Computed values

r²SCAN predicts that lanthanum oxyselenide [P-3m1] has a bulk modulus of 98 GPa. r2SCAN+rVV10 gives Cs<sub>5</sub>GeP<sub>3</sub> [Pnma] a bulk over shear modulus of 2.24, a longitudinal sound speed of 2.66 km/s, a transverse sound speed of 1.41 km/s, a mean sound speed of 1.57 km/s, a Debye temperature of 141 K and a minimum lattice thermal conductivity of 0.28 W/(m K). r²SCAN gives ZnP<sub>3</sub>O<sub>9</sub> [Cc] a field gradient Vzz (Zn) of 1.52 ×10²¹ V/m², a field gradient's asymmetry (Zn) of 0.94, a quadrupole coupling size (Zn) of 4.47 MHz and a highest NQR line (Zn) of 1.19 MHz. r²SCAN predicts that NiInSe<sub>2</sub> [Cc] (remark: metallic, and in good metals electrons carry most of the heat) has a bulk over shear modulus of 3.29, a longitudinal sound speed of 3.78 km/s, a transverse sound speed of 1.76 km/s, a mean sound speed of 1.98 km/s, a Debye temperature of 204 K and a minimum lattice thermal conductivity of 0.49 W/(m K). r2SCAN with spin–orbit coupling gives Zn<sub>3</sub>TeSe<sub>2</sub> [Cc] a valence split off energy of 0.56 eV, a valence spin splitting of 0.00 meV, a valence spin splitting coefficient α of 0.05 eV Å and a conduction spin splitting of 0.00 meV. r²SCAN predicts that Sc<sub>5</sub>HfAl<sub>6</sub> [Immm] has an electrons per atom (filled shells, Sc 3d) of 2.0, a band centre from the Fermi level (filled shells, Sc 3d) of -2.00 eV, an electrons per atom (filled shells, Hf 5d) of 3.3, a band centre from the Fermi level (filled shells, Hf 5d) of -2.31 eV, an electrons per atom (filled shells, Al 3p) of 2.3 and a band centre from the Fermi level (filled shells, Al 3p) of -2.94 eV. r²SCAN gives Rh2SbAs [Pmn21] an electrons per atom (filled shells, Rh 4d) of 8.3, a band centre from the Fermi level (filled shells, Rh 4d) of -3.11 eV, an electrons per atom (filled shells, Sb 5s) of 1.6, a band centre from the Fermi level (filled shells, Sb 5s) of -10.47 eV, an electrons per atom (filled shells, Sb 5p) of 3.1 and a band centre from the Fermi level (filled shells, Sb 5p) of -4.51 eV. r²SCAN predicts that ScZn5 [P6/mmm] has a states at the Fermi level of 0.34 per eV per atom.